Calculated properties

Fe6Cu3PdIr2 (space group P4/mmm) by HSE06 -> density of electronic states g(E) within roughly 0.4 eV on either side of the Fermi level 0.500 states/eV per atom, DOS spin polarization near EF -34.76 %, maximum atom-resolved spin moment 3.301 Bohr magnetons
VMoF6 (space group P4/mmm), P4/mmm ordering, 67% unlike pairs by PBEsol (remark: doubtful) -> density of electronic states g(E) within roughly 0.4 eV on either side of the Fermi level 0.434 states/eV per atom, DOS spin polarization near EF 95.60 %, maximum atom-resolved spin moment 2.231 Bohr magnetons, relative energy vs. Fm-3m ordering 10.90 meV atom⁻¹
NbO2 (space group C2/m) by LDA -> density of electronic states g(E) within roughly 0.4 eV on either side of the Fermi level 0.321 states/eV per atom, total energy with respect to the I41/a structure 66.37 meV atom⁻¹
W2Ru4IrPt (space group C2), Amm2-ordered by HSE06 -> density of electronic states g(E) within roughly 0.4 eV on either side of the Fermi level 0.321 states/eV per atom